With r²SCAN, we obtain for an O vacancy capturing one H in amorphous Ga-Zn-O (Ga:Zn = 1:2) (site mean) (remark: a learned potential made the glass; not checked against measurements; leaves out levels buried in the valence band, so may be too shallow; some of its traps are shallow in r2SCAN, and may ionise in a larger cell) a filled KS defect level vs. CBM, q = -1 of -0.51 eV.
Calculations on a-In2O3 with interstitial H (site mean) with HSE06 (remark: a learned potential made the glass; not checked against measurements; leaves out levels buried in the valence band, so may be too shallow; some of its traps are shallow in r2SCAN, and may ionise in a larger cell) yield a filled Kohn-Sham defect level relative to the conduction band minimum (charge -1, as a hydroxyl beside two trapped electrons) of -0.48 eV.
With HSE06 (relaxed in HSE06), we obtain for H interstitial in amorphous In-Zn-O (In:Zn = 2:1) (site mean) (remark: a learned potential made the glass; not checked against measurements; leaves out levels buried in the valence band, so may be too shallow; some of its traps are shallow in r2SCAN, and may ionise in a larger cell) a filled Kohn-Sham defect level relative to the conduction band minimum (charge -1, as a hydroxyl beside two trapped electrons) of -0.65 eV.
With r²SCAN, we obtain for interstitial H in amorphous In-Ga-Zn oxide (In:Ga:Zn = 2:1:1) (mean over sites) (remark: a learned potential made the glass; not checked against measurements; leaves out levels buried in the valence band, so may be too shallow; some of its traps are shallow in r2SCAN, and may ionise in a larger cell) a filled Kohn-Sham defect level relative to the conduction band minimum (charge -1, as a hydroxyl beside two trapped electrons) of -0.24 eV.
Calculations on a-InGaZnO4 with interstitial H (site mean) with HISS (remark: a learned potential made the glass; not checked against measurements; leaves out levels buried in the valence band, so may be too shallow; some of its traps are shallow in r2SCAN, and may ionise in a larger cell) yield a filled Kohn-Sham defect level relative to the conduction band minimum (charge -1, as a hydroxyl beside two trapped electrons) of -1.36 eV.
Calculations on an O vacancy holding one H in amorphous Ga-Zn oxide (Ga:Zn = 1:5) (mean over sites) with HSE06 (relaxed in HSE06) (remark: a learned potential made the glass; not checked against measurements; leaves out levels buried in the valence band, so may be too shallow; some of its traps are shallow in r2SCAN, and may ionise in a larger cell) yield a filled KS defect level vs. CBM, q = -1 of -0.99 eV.
Calculations on an O vacancy holding one H in amorphous In-Ga oxide (In:Ga = 3:1) (mean over 6 sites with 3 In + 1 Ga around the site) with HSE06 (remark: a learned potential made the glass; not checked against measurements; leaves out levels buried in the valence band; some of its traps are shallow in r2SCAN, and may ionise in a larger cell) yield a filled KS defect level vs. CBM, q = -1 of -0.51 eV.
With HISS, we obtain for H interstitial in amorphous In-Ga-O (In:Ga = 1:2) (site mean) (remark: a learned potential made the glass; not checked against measurements; leaves out levels buried in the valence band, so may be too shallow; some of its traps are shallow in r2SCAN, and may ionise in a larger cell) a filled Kohn-Sham defect level relative to the conduction band minimum (charge -1, as a hydroxyl beside two trapped electrons) of -1.85 eV.